Within DFT (r2SCAN), MgIr$_2$O$_4$ (#227) is found to have a shear modulus G of 46 GPa and a Young's modulus E of 128 GPa.
LiMg$_2$In$_3$ (#123) was studied in DFT-PBEsol, where its shear modulus G equals 16 GPa and its Young's modulus E equals 42 GPa.
Within DFT-PBEsol, Ca$_2$Y$_3$Bi$_4$Hf$_3$O$_8$ (#38) is found to have a shear modulus G of 33 GPa and a Young's modulus E of 86 GPa.
PtSnS (#29) was studied in DFT (r2SCAN), where its shear modulus G equals 68 GPa and its Young's modulus E equals 172 GPa.
Within DFT (r2SCAN), Pt$_2$Ga$_2$O$_7$ (#10) is found to have a shear modulus G of 77 GPa and a Young's modulus E of 205 GPa.
YZrN$_2$ (#227) was studied in DFT (r2SCAN), where its shear modulus G equals 157 GPa and its Young's modulus E equals 380 GPa.
Within DFT (r2SCAN), Ti5ZnB3N2 (Cmcm, orthorhombic) is found to have a shear modulus G of 167 GPa and a Young's modulus E of 396 GPa.
CaTiPd$_2$Bi$_2$ (#122) was studied in DFT (r2SCAN), where its shear modulus G equals 37 GPa and its Young's modulus E equals 98 GPa.
ReRuB$_4$ (#51) was studied in DFT (r2SCAN), where its shear modulus G equals 256 GPa and its Young's modulus E equals 612 GPa.
Within DFT (r2SCAN), Mg$_2$AgB$_3$ (#164) is found to have a shear modulus G of 78 GPa and a Young's modulus E of 192 GPa.
Within r²SCAN+rVV10, GaAl$_2$Si$_4$As$_3$ (#160) is found to have a shear modulus G of 53 GPa and a Young's modulus E of 131 GPa.
Within r²SCAN+rVV10, ZnBeTeSe (R3m) is found to have a shear modulus G of 36 GPa and a Young's modulus E of 91 GPa.
Within r²SCAN+rVV10, Hg$_3$CdTe$_4$ (#215) is found to have a shear modulus G of 13 GPa and a Young's modulus E of 36 GPa.
Cu$_4$CoTa$_3$O$_{12}$ (#146) was studied in r²SCAN+U, where its shear modulus G equals 87.7 GPa and its Young's modulus E equals 228 GPa.
Within DFT (r2SCAN), GeO2 (Pa-3) is found to have a shear modulus G of 171 GPa and a Young's modulus E of 426 GPa. In the lab, GeO2 (amorphous, glass) shows a Young's modulus of 43.3 GPa. In the lab, GeO2 (amorphous, vitreous) shows a shear modulus of 18.9 GPa (77 K).
Within DFT (r2SCAN), Cs2Bi2V2MoO12 (Cc) is found to have a shear modulus G of 17 GPa and a Young's modulus E of 43 GPa.
Within r²SCAN+rVV10, Be$_4$TeS$_3$ (#121) is found to have a shear modulus G of 61 GPa and a Young's modulus E of 148 GPa.
NdOs$_3$IrSb$_{12}$ (#148) was studied in DFT (r2SCAN), where its shear modulus G equals 70 GPa and its Young's modulus E equals 174 GPa.
Within DFT (r2SCAN), LiMgAlF$_6$ (#163) is found to have a shear modulus G of 60 GPa and a Young's modulus E of 148 GPa.
Within DFT (r2SCAN), Ga$_2$Al$_4$O$_9$ (#165) is found to have a shear modulus G of 140 GPa and a Young's modulus E of 354 GPa.
Fe$_5$NbO$_{10}$ (#2) was studied in r²SCAN+U, where its shear modulus G equals 82 GPa and its Young's modulus E equals 215 GPa.
MgCoGa$_2$ (#139) was studied in r²SCAN+rVV10, where its shear modulus G equals 56 GPa and its Young's modulus E equals 139 GPa.
laitakarite (Bi$_4$Se$_2$S) was studied in r²SCAN+rVV10, where its shear modulus G equals 19 GPa and its Young's modulus E equals 48 GPa.
MoTe$_3$O$_9$ (#159) was studied in DFT-PBEsol, where its shear modulus G equals 36 GPa and its Young's modulus E equals 85 GPa.
Within DFT (r2SCAN), TaTcSi (#62) is found to have a shear modulus G of 97 GPa and a Young's modulus E of 255 GPa.
Y$_3$N$_2$ (#62) was studied in DFT (r2SCAN), where its shear modulus G equals 73 GPa and its Young's modulus E equals 180 GPa.
Ba2Ir3O9 (I23) was studied in DFT (r2SCAN), where its shear modulus G equals 46 GPa and its Young's modulus E equals 118 GPa.
TiFeCo$_4$Ge$_2$ (#141) was studied in DFT (r2SCAN), where its shear modulus G equals 97 GPa and its Young's modulus E equals 251 GPa.
Nb$_2$ON$_2$F (#65) was studied in DFT-PBEsol, where its shear modulus G equals 136 GPa and its Young's modulus E equals 347 GPa.
Within DFT (r2SCAN), La$_2$Al$_3$Th$_2$Si$_3$O$_5$ (#166) is found to have a shear modulus G of 61 GPa and a Young's modulus E of 154 GPa.
Within DFT (r2SCAN), K$_5$Li$_2$Te$_2$ (#129) is found to have a shear modulus G of 5 GPa and a Young's modulus E of 12 GPa.
ZnGaON (#156) was studied in DFT (r2SCAN), where its shear modulus G equals 77 GPa and its Young's modulus E equals 201 GPa.